Computed values

According to PET-OMat-S (machine-learned potential), SbAs3P12 (R3m) (remark: doubtful: it includes the strain energy of another functional's geometry) has a mixing energy relative to AsP3 and SbP3 in the R3m structure of 2.877 meV atom⁻¹.